MS0 predicts that CrSb3S8 (R-3m, no. 166) (remark: doubtful: it includes the strain energy of another functional's geometry) has a ΔHf of -0.3 eV atom⁻¹.

PET-OMat-S (machine-learned potential) gives Au3Pt4 (R-3m, no. 166) a ΔHf of 0.0 eV atom⁻¹.

PBEsol+D3 predicts that In2AsBi (I-42d, no. 122) (remark: doubtful: it includes the strain energy of another functional's geometry) has a ΔHf of -0.1 eV atom⁻¹.

HSE06 gives Zr3CuAl3Si2 (P-62m) (remark: doubtful: it includes the strain energy of another functional's geometry) a ΔHf of -0.7 eV atom⁻¹.

HSE06 gives AlCuMg2 (P6_3/mmc, no. 194) (remark: doubtful: it includes the strain energy of another functional's geometry) a ΔHf of -0.1 eV atom⁻¹.

TM gives NbNi2Al3 (P4/mmm) (remark: doubtful: it includes the strain energy of another functional's geometry) a ΔHf of -0.6 eV atom⁻¹.

rVV10 predicts that AgLiCs2Cl4 (P4mm, no. 99) has a ΔHf of -1.8 eV atom⁻¹.

WC gives HgAg2GeSSe3 (Cm, no. 8) (remark: doubtful: it includes the strain energy of another functional's geometry) a ΔHf of -0.2 eV atom⁻¹.

MS1 predicts that V5S4 (I4/m, no. 87) (remark: doubtful: it includes the strain energy of another functional's geometry) has a ΔHf of -0.9 eV atom⁻¹.

PET-OMat-S (machine-learned potential) gives Cu3Ag3Co2 (R-3m, no. 166) a ΔHf of 0.3 eV atom⁻¹.

LDA gives Nb2S9 (P-1, no. 2) (remark: doubtful: it includes the strain energy of another functional's geometry) a ΔHf of -0.8 eV atom⁻¹.

HSE06 predicts that Zn8Mg2Se2Te3S5 (Pm, no. 6) (remark: doubtful: it includes the strain energy of another functional's geometry) has a ΔHf of -0.9 eV atom⁻¹.